{"compound": "low-density amorphous InGaZnO4 (5.53 g/cm³)", "system": "Ga atom (bonded to 4 O at 1.82 to 1.87 Å) (the lower in coupling of 2 such), pristine structure from quench run 8", "method": "r2SCAN with semicore states", "remark": "such values missed their lab check; a learned potential made the glass", "quadrupole coupling C_Q of ⁷¹Ga [MHz]": -10.8}